Simulation summary

According to r²SCAN, vacancy-mediated Li diffusion on the Zn sublattice in zinc oxide (path: the lowest for long-range travel within one plane, charge -3) (remark: the pair may not be bound; a rival form or path lies close; a loosely converged saddle; not checked against measurements) has a migration volume (positive if pressure raises the barrier) of -4.3 Å³, a slope of the migration barrier with tensile biaxial strain in the (001) plane of 63 meV/%, a slope of the migration barrier with tensile strain under uniaxial stress along [100] (minimum over orientations) of -19 meV/% and a slope of the migration barrier with tensile strain under uniaxial stress along [100] (maximum over orientations) of 69 meV/%.
At the r²SCAN level, migration of the Mn interstitial in carbon (Fd-3m) (path: the lowest for long-range travel, charge +1) (remark: this method missed its lab check) shows a migration volume (positive if pressure raises the barrier) of 1.5 Å³, a slope of the migration barrier with tensile biaxial strain in the (001) plane (minimum over orientations) of -132 meV/%, a slope of the migration barrier with tensile biaxial strain in the (001) plane (maximum over orientations) of -44 meV/%, a slope of the migration barrier with tensile strain under uniaxial stress along [110] (minimum over orientations) of -138 meV/% and a slope of the migration barrier with tensile strain under uniaxial stress along [110] (maximum over orientations) of 70 meV/%.
At the GGA-PBEsol level, migration of the K interstitial in aluminum nitride (path: the lowest for long-range travel within one plane, charge +1) (remark: depends on the cell's size; a rival form or path lies close; not checked against measurements) shows a migration volume (positive if pressure raises the barrier) of 4.4 Å³, a slope of the migration barrier with tensile biaxial strain in the (001) plane of -274 meV/%, a slope of the migration barrier with tensile strain under uniaxial stress along [100] (minimum over orientations) of -101 meV/% and a slope of the migration barrier with tensile strain under uniaxial stress along [100] (maximum over orientations) of -86 meV/%.
According to r²SCAN, migration of the Cu interstitial in m-hafnium oxide (path: the lowest for long-range travel, charge +2) (remark: a rival form or path lies close; not checked against measurements) has a migration volume (positive if pressure raises the barrier) of 6.4 Å³.